Q: What does PBEsol on HSE06 geometries give for a S–C defect pair (S_Si–C_Si) in diamond cubic Si (charge +1, spin 1/2, about C3v symmetry, nucleus: Si with 4 Si at 2.35 to 2.36 Å, 4.01 Å from the atom with the most spin, mean of 3 alike) (remark: sensitive to the k-mesh; the isotropic part lacks core polarization)?
A: The ²⁹Si isotropic hf coupling (A_xx + A_yy + A_zz)/3 is 1.77 MHz and the silicon-29 dipolar hyperfine coupling constant (A∥ − A_iso)/2 is -0.89 MHz.

Task: estimate the r2SCAN on HSE06 geometries result for C in an interstitial position in β-Si3N4 (P63/m) (charge 0, spin 1, about Cs symmetry, nucleus: Si with 3 N at 1.71 to 1.74 Å and 1 C at 1.86 Å, 2.35 Å from the atom with the most spin) (remark: the isotropic part lacks core polarization).
Answer: ²⁹Si isotropic hf coupling (A_xx + A_yy + A_zz)/3 -44.2 MHz and silicon-29 dipolar hyperfine coupling constant (A∥ − A_iso)/2 -3.80 MHz

Q: What does PBEsol on HSE06 geometries give for F on C's site next to P on Si's site in 4H-SiC (P63mc) (4H polytype, charge +1, spin 1/2, on the hexagonal site of Si and the quasi-cubic site of C, about C1 symmetry, nucleus: Si with 3 C at 1.86 to 1.88 Å, with the most spin) (remark: the isotropic part lacks core polarization)?
A: The ²⁹Si isotropic hf coupling (A_xx + A_yy + A_zz)/3 is -313 MHz and the silicon-29 dipolar hyperfine coupling constant (A∥ − A_iso)/2 is -47.2 MHz.

Q: What does DD-PBE0 on HSE06 geometries give for a H–Al defect pair (H_i–Al_Si) in quartz (SiO2) (P3221) (charge -1, spin 1/2, about C1 symmetry, nucleus: Si with 4 O at 1.57 to 1.63 Å, 3.52 Å from the atom with the most spin) (remark: this charge is never the stable one; the isotropic part lacks core polarization)?
A: The ²⁹Si isotropic hf coupling (A_xx + A_yy + A_zz)/3 is -5.38 MHz and the silicon-29 dipolar hyperfine coupling constant (A∥ − A_iso)/2 is -0.67 MHz.

Q: What does HSE06 give for a vacancy–N defect pair (V_O–N_O) in sinoite (Si2N2O) (charge +2, spin 1/2, about Cs symmetry, nucleus: Si with 1 O at 1.62 Å and 3 N at 1.72 to 1.73 Å, 3.22 Å from the atom with the most spin, mean of 2 alike) (remark: the isotropic part lacks core polarization)?
A: The ²⁹Si isotropic hf coupling (A_xx + A_yy + A_zz)/3 is 1.58 MHz and the silicon-29 dipolar hyperfine coupling constant (A∥ − A_iso)/2 is -0.37 MHz.